Compound	Space group	Method	D(EF) [per eV per atom]
MnCuSb2	Amm2	r²SCAN	0.45